Crystal & Case & Method & Remark & Result \\
\hline
amorphous Al2O3 with 7.2 OH per nm² & reaction Mo(CO)6 → Mo(CO)5* + CO at a full inhibitor layer of pyridine (bound by pyridine → pyridine*; 0.9 per nm²), 1.11 nm² cell, gas at 10 Pa & transition-state theory on optB88-vdW//r2SCAN+rVV10 & not checked against measurements; one patch of a glass that a learned potential made; the slab has a lower form; with estimated vibrations & Arrhenius E$_a$ of the reaction from the adsorbed state at 250 °C 1.05 eV; log10 k$_{fwd}$ (k$_{fwd}$ in s⁻¹, adsorbed reactant) at 250 °C 2.2; base-10 logarithm of the reverse rate coefficient in s⁻¹ at 250 °C 7.3; log10 of the probability of reaction per gas-surface collision at 250 °C -5.4 \\
methylated amorphous SiO2 (a model of SiOCH), with 2.8 Si-CH3 and 1.4 OH per nm² & reaction C2H3O2* + H2O → AcOH + OH* at a full inhibitor layer of acetic acid (bound by AcOH + OH* → C2H3O2* + H2O; 0.7 per nm²), 1.45 nm² cell, gas at 10 Pa & transition-state theory on rev-vdW-DF2//r2SCAN+rVV10 & r2SCAN+rVV10 missed its lab check on layers' densities and losses; one patch of a glass that a learned potential made; the slab may have a lower form & Arrhenius E$_a$ of the reaction from the adsorbed state at 250 °C 0.39 eV; log10 k$_{fwd}$ (k$_{fwd}$ in s⁻¹, adsorbed reactant) at 250 °C 6.5; base-10 logarithm of the reverse rate coefficient in s⁻¹ at 250 °C 7.8; log10 of the probability of reaction per gas-surface collision at 250 °C -5.2 \\
bare TiN(100) slab & reaction MoCl5 → MoCl4* + Cl*, 1.16 nm² supercell, gas pressure 10 Pa & transition-state theory on rev-vdW-DF2//r2SCAN+rVV10 & this method missed its lab check on sticking probabilities & Arrhenius E$_a$ of the reaction from the adsorbed state at 250 °C 0.86 eV; log10 k$_{fwd}$ (k$_{fwd}$ in s⁻¹, adsorbed reactant) at 250 °C 4.5; base-10 logarithm of the reverse rate coefficient in s⁻¹ at 250 °C 1.7; log10(r$_{fwd}$ / s⁻¹) per site at 250 °C, reverse reaction neglected 4.0 \\
amorphous HfO2 with 6.7 OH per nm² & reaction O-H* + HfCp2Cl2 → O-Hf(C5H5)2Cl* + HCl (HfCp2Cl2 = dichlorobis(cyclopentadienyl)hafnium) at a full inhibitor layer of (dimethylamino)trimethylsilane (bound by SiMe3(NMe2) + H* → SiC3H9* + C2H7N; 2.5 per nm²), less one molecule per cell,, 1.19 nm² cell, gas at 10 Pa & transition-state theory on r2SCAN+rVV10 & not checked against measurements; from a constrained structure, not a true saddle; one patch of a glass that a learned potential made; with estimated vibrations & Arrhenius E$_a$ of the reaction from the adsorbed state at 250 °C 1.39 eV; log10 of the pre-exponential factor for the reaction from the adsorbed state in s⁻¹ at 250 °C 13.4; log10 k$_{fwd}$ (k$_{fwd}$ in s⁻¹, adsorbed reactant) at 250 °C 0.1; log10 of the probability of reaction per gas-surface collision at 250 °C -8.4 \\